low-density a-InGaZnO4 (ρ = 5.24 g/cm³), Zn atom (bonded to 4 O; 2.78 Å from the defect) at an O vacancy (charge +2; the missing O was bonded to 1 Ga and 3 Zn; nearest metals Zn at 1.8 Å, Ga at 2.0 Å, Zn at 2.8 Å, Zn at 2.8 Å and In at 3.5 Å) by r2SCAN (remark: not checked against measurements; a learned potential made the glass; includes a lasting rearrangement of the glass; without the cell's charged background, about 0.2 eV higher per unit of positive charge; with the core hole its sign may differ) => initial-state Zn 1s binding-energy shift (relative to its element's mean in the defect-free film) 0.37 eV, initial-state Zn 1s binding-energy shift (relative to the same atom without the defect) 0.22 eV